First-principles data

compound  space group  system  functional  result
TiNb3Cu6Al2  P-3m1  -  DFT-PBE  DOS within ~0.4 eV of E_F 0.732 states/eV per atom
HfTaNbC3  P-3m1  P-3m1 order with 33% unlike pairs  DFT-r2SCAN  DOS within ~0.4 eV of E_F 0.283 states/eV per atom
Li3SbTe4  Amm2  -  DFT-r2SCAN  DOS within ~0.4 eV of E_F 0.213 states/eV per atom
stage-2 lithiated graphite (LiC12)  -  +2.4% [1-100] uniaxial strain  DFT (LDA)  DOS within ~0.4 eV of E_F 0.130 states/eV per atom
Nb4AlTe8  F-43m  +3% biaxial strain in the (111) plane, other dimensions held  rev-vdW-DF2  DOS within ~0.4 eV of E_F 0.547 states/eV per atom
NbV3O8  Cmmm  -  rev-vdW-DF2+U  DOS within ~0.4 eV of E_F 0.360 states/eV per atom; spin polarization ratio near the Fermi energy 99.95 %; maximum site-projected spin moment 1.454 Bohr magnetons
Ni7AuIn4  P-6m2  P = 4 GPa  PW91  DOS within ~0.4 eV of E_F 0.644 states/eV per atom
Sb  Cmce  P = 2 GPa  vdW-DF-C09  DOS within ~0.4 eV of E_F 0.327 states/eV per atom